When a neutral vacancy on the Mg sublattice (site 1 of 3) in magnesium cadmium zinc oxide (Mg6CdZnO8) in P4/mmm (32-atom cell, from the pure elements) is calculated with PET-OMat-S (machine-learned potential), the formation energy E_f is 6.95 eV.
We ran PBE on Al substituting for Si (site 2 of 2) in RuNiSi2 in Pmn21 (12.5% Al) and found that its a is 3.043 Å, its unit cell dimension b is 5.532 Å, its cell parameter along the c axis is 6.241 Å, its average distance from the dopant site to its 8 nearest neighbors is 2.525 Å and its relative change in volume per atom is 1.018 %.
We ran PBE+D3(BJ) on a 2D sheet of InGaSeTe in R3m (2 layers) and found that its calculated band gap Eg is 0.31 eV.
We ran PBEsol on a neutral Mg-on-Fe antisite in MgFe2O4 in I41/amd (28-atom cell) and found that its mean outward NN displacement Δr around the defect is 0.055 Å and its largest host-atom relaxation distance is 0.131 Å.
We ran PBEsol on titanium aluminum gallium oxide (Ti2AlGaO6) in R3 and found that its theoretical density is 4.876 g/cm³, its ⟨dNN⟩ is 1.919 Å, its a is 5.020 Å, its cell parameter along the c axis is 13.50 Å, its mean Al–neighbor distance (6 nearest neighbors) is 1.935 Å and its mean Ga–neighbor distance (6 nearest neighbors) is 2.032 Å.
When Si2CN4 (100) in Aea2 (5.5 Å film) is calculated with PBEsol, the electron affinity (EA) is 2.89 eV.
When substitutional B in carbon (C) in Fmmm (1 in 64) is calculated with LDA (remark: doubtful: it includes the strain energy of another functional's geometry), the substitution energy is 1.16 eV.
As measured, bulk MgTe (β, wurtzite, P63mc) has a band gap of 3.49 eV (direct). We ran GLLB-SC on wurtzite magnesium telluride (10-10) in P63mc (4.0 Å film) and found that its calculated smallest valence-to-conduction band gap at the same k-point is 5.464 eV.